When PtBa2B10 (Pbam, No. 55) (temperature: 300, bands: hse06) is calculated with Boltzmann transport with scattering in proportion to the density of states (r2SCAN's bands fitted to HSE06's, with spin-orbit coupling), the thermoelectric power of the undoped compound at 300 K, with relaxation time inversely proportional to the density of states is -234 uV/K.